DFT results

BiNiSe [P213] was studied in DFT (r2SCAN), where its ΔHf equals -0.25 eV per atom.